Crystal	Symmetry	System	Theory	Remark	Substitution energy [eV]
Cd2HgZnSe4	Amm2	Al substituting for Cd, 1 in 8	rev-vdW-DF2	doubtful: it includes the strain energy of another functional's geometry	-0.2
orthorhombic Ge3Si	Pmma	As dopant on a Ge site (site 1 of 3), 1 in 24	r²SCAN+SOC	-	0.6
cubic Cu3N	-	Mo dopant on a Cu site, 1 in 24	r²SCAN	-	2.1
hexagonal Pd6Sn2Te	P-62m	Pb dopant on a Pd site (13-fold site), 1 in 18	r²SCAN+rVV10	doubtful: it includes the strain energy of another functional's geometry	1.8
zinc-blende BeSe	F-43m	Te dopant on a Be site, 1 in 27	mBEEF	doubtful: it includes the strain energy of another functional's geometry	5.6
hexagonal Cu3Sn2Bi	P6_3/mmc	In dopant on a Sn site, 1 in 12	HSE06	-	-0.1
tetragonal TaZn3	P4/mmm	Al dopant on a Zn site (next to 4 Ta and 8 Zn), 1 in 24	PET-MAD-S 1.6 (machine-learned potential)	-	-0.1
Pt3In2	P63/mmc	Ga substituting for Pt, 1 in 24	optB88-vdW	doubtful: it includes the strain energy of another functional's geometry	0.5